Computed values

Compound & Symmetry & Method & Result \\
\hline
SrTeO4 & Pbcn & r²SCAN & field gradient Vzz (Sr) 5.84 ×10²¹ V/m²; field gradient's asymmetry (Sr) 0.95; quadrupole coupling size (Sr) 43.1 MHz; highest NQR line (Sr) 6.62 MHz; field gradient Vzz (Te) 10.4 ×10²¹ V/m²; field gradient's asymmetry (Te) 0.61 \\
Cd1 O6 Pb1 Te1 & #163 & r²SCAN & field gradient Vzz (O) -11.8 ×10²¹ V/m²; field gradient's asymmetry (O) 0.69; quadrupole coupling size (O) 7.33 MHz; highest NQR line (O) 2.04 MHz \\
C24H26N4O6S2 & P-1 & r²SCAN + spin-orbit coupling & valence spin splitting 0.00 meV; valence spin splitting coefficient α 0.00 eV Å; conduction spin splitting 0.00 meV; conduction spin splitting coefficient α 0.00 eV Å \\
Al1 Au6 In3 & #11 & r²SCAN & states at the Fermi level per eV per atom of its element (Au 5d) 0.084; states at the Fermi level per eV per atom of its element (In 5s) 0.13; states at the Fermi level per eV per atom of its element (In 5p) 0.36; states at the Fermi level per eV per atom of its element (Al 3p) 0.37 \\
Ga3 Ge2 Ir1 Y3 & #189 & r²SCAN & unscreened plasma energy of free electrons 2.97 eV; least unscreened plasma energy over polarisations 2.77 eV; lowest plasmon 15.42 eV; sunlight absorbed by an opaque piece 51 %; daylight through a 10 nm film 20 %; width of hyperbolic range 0.00 eV \\
TlInCr2O8·2H2O & #12 & r²SCAN & electrons per atom (filled shells, H 1s) 0.3; band centre from the valence band top (filled shells, H 1s) -7.73 eV \\
C36H38N4O2 & C2 & r²SCAN+rVV10 & electron mass (along a) 1.8 m_e; electron mass (along b) 4.4 m_e; electron mass (normal to the ab plane) 21 m_e \\
H3 N1 O6 Ra2 & #189 & r²SCAN & calculated band gap 3.01 eV \\
Fe2 Mn3 O8 & #12 & r²SCAN+U & nearest neighbours (Mn–O) 1.86 Å; nearest neighbours (Fe–O) 1.95 Å \\
Ir2 Nb3 Ta3 & #155 & r²SCAN & states at the Fermi level per eV per atom of its element (Ta 5d) 0.34; states at the Fermi level per eV per atom of its element (Nb 4d) 0.44; states at the Fermi level per eV per atom of its element (Ir 5d) 0.25 \\
Au1 H5 K2 & #107 & r²SCAN & calculated least direct gap 1.97 eV; calculated band gap with spin-orbit coupling 1.89 eV \\
Ni4Pt5 & I4/mmm & r²SCAN & site moments (Ni) 1.02 μB \\
Fr1 Te2 V1 & #15 & r²SCAN+rVV10 shifted to the HSE06 gap & refractive index at 589 nm (nearly perpendicular to the ab plane) 1.89; refractive index at 589 nm (at 9° from a) 2.29; refractive index at 589 nm (along b) 2.43 \\
Nb1 Ru1 Ta1 & #156 & r²SCAN & reflectance (450 nm) 63 %; reflectance (550 nm) 65 %; reflectance (633 nm) 66 %; reflectance (650 nm) 66 % \\
CaSc2Ag3 & P4/mmm & r²SCAN & plasma frequency 4.61 eV; rms Fermi velocity 4.95 ×10⁵ m/s; resistivity times mean free path 12.3 ×10⁻¹⁶ Ω m²; lowest plasma frequency 3.48 eV; highest plasma frequency 5.08 eV; resistivity times mean free path along best axis 10.6 ×10⁻¹⁶ Ω m² \\
Ni3Pt2 & I4/mmm & r²SCAN & energy of formation -0.02 eV per atom \\
SrCuSn2 & Cmcm & r²SCAN & interband ε2 (3 eV) 15; interband ε2 (5 eV) 6.0 \\
Hf2Pt3 & I4/mmm & r²SCAN & permittivity at 633 nm (ε1) 5.9; permittivity at 633 nm (ε2) 6.5 \\
Rh1 Ti1 & #63 & r²SCAN & states at the Fermi level 0.49 per eV per atom \\
NbAuZn & I4mm & r²SCAN & resistivity times mean free path along worst axis 20.8 ×10⁻¹⁶ Ω m² \\
Br5 Cl1 Rb2 Ti1 & #107 & r²SCAN & r2SCAN gap without the coupling 1.68 eV \\
Cd1 Np1 O6 Ra2 & #225 & r²SCAN+U & quadrupole coupling size (O) 2.45 MHz; highest NQR line (O) 0.735 MHz \\
Zr4InGe & P4/mcc & r²SCAN & elastic constant (C11) 171 GPa; elastic constant (C12) 76.6 GPa; elastic constant (C13) 75.9 GPa; elastic constant (C33) 210 GPa; elastic constant (C44) 87.8 GPa; elastic constant (C66) 64.2 GPa \\
LiMn(CO3)(SO4) & P21 & r²SCAN+U & hole mass (along b) 2.2 m_e; hole mass (along a) 17 m_e \\